First-principles data

## the product complex of the gas-phase ligand exchange Cu(Me-amd) + Si2H6 → CuH + CH3NC(CH3)N(CH3)SiH2SiH3, singlet; Me-amd: N,N'-dimethylacetamidinate
ωB97M-V//ωB97X-D3(BJ) results
remark: not checked against measurements
enthalpy at 298 K relative to the separated reactants: -141.1 kJ/mol